a-SiO₂ (4.1 OH/nm²), reaction O-H* + HfCpCl3 → O-HfCl3* + CpH (HfCpCl3 = trichloro(cyclopentadienyl)hafnium), cell footprint 1.45 nm² by r2SCAN+rVV10 (remark: this method missed its lab check on barriers; one patch of a glass that a learned potential made; the adsorbed and transition states count from slightly different forms of the surface; the reference surface relaxed to a lower form; the slab has a lower form) -> activation barrier relative to the adsorbed state 1.11 eV